{"compound": "clean Si(001)-2×1", "system": "band of the rock of SiH3 bonded to Ge (2 modes per cell) at the reacting site after the step SiH4(g) → SiH3* + H* (at neighbouring atoms of two dimers in one row (bare Si and bare Ge)), 2.4 nm² cell", "method": "DFT-PBEsol", "remark": "the product may have lower forms", "intensity-weighted band centre (harmonic) [1/cm]": 481}
{"compound": "β-trisilicon tetranitride", "system": "Mg–Si complex (Mg(Si)–Si(N)), charge -2, C1 but nearly Cs symmetry, local vibrational mode: the highest of 4 found about its light atoms, mostly of atoms other than the defect's Mg", "method": "RPBE at r2SCAN's lattice", "remark": "further local modes may be missing", "ω_harm [1/cm]": 1204}
{"compound": "hydroxylated monoclinic HfO2(001), with 7.6 bridging OH per nm²", "system": "band of the O-H stretch of OH bonded to two Hf (one mode per cell) at the reacting site after the step O-H* + HfCl4 → O-HfCl3* + HCl, 1.1 nm² cell", "method": "rev-vdW-DF2", "remark": "such values missed their lab check in r2SCAN+rVV10; the product may have lower forms", "harmonic vibrational wavenumber ν̃ [1/cm]": 3698}
{"compound": "4H-carborundum", "space_group": "P63mc", "system": "Si–vacancy complex (Si(C)–V(C)), 4H polytype, charge 0, C1 symmetry, local vibrational mode: the 2nd highest of 2, in a phonon gap", "method": "PBEsol at r2SCAN's lattice", "remark": "its lab check passed, but had no case like this", "ω_harm [1/cm]": 633}
{"compound": "α-cristobalite SiO2(101) with 4.9 single silanols per nm²", "system": "band of the O-H stretch of weakly hydrogen-bonded OH bonded to Ga and Si (one mode per cell) at the reacting site after the step O-H* + GaMe3 → O-GaMe2* + CH4, 1.6 nm² cell", "method": "rev-vdW-DF2", "remark": "such values missed their lab check in r2SCAN+rVV10; the product may have lower forms", "harmonic vibrational wavenumber ν̃ [1/cm]": 3433}
{"compound": "fluorinated α-Al2O3(1-102), with 8.2 terminal F and 8.2 bridging F per nm²", "system": "band of the Al-F stretch of F bonded to Al (the lower in wavenumber of 2 such; 9 modes per cell), supercell cross-section 1.2 nm²", "method": "rev-vdW-DF2", "remark": "such values missed their lab check in r2SCAN+rVV10", "intensity-weighted band centre (harmonic) [1/cm]": 852}
{"compound": "germanium (100)-(2×1) surface with one OH group and one hydrogen atom per dimer and the groups lined up on one side of the row", "system": "band of the rock of CH3 bonded to Si (the highest in wavenumber of 3 such; 3 modes per cell) at the reacting site after the step O-H* + SiMe3(NMe2) → O-SiMe3* + HNMe2, supercell cross-section 1.3 nm²", "method": "DFT-PBEsol", "remark": "the product may have lower forms", "intensity-weighted band centre (harmonic) [1/cm]": 827}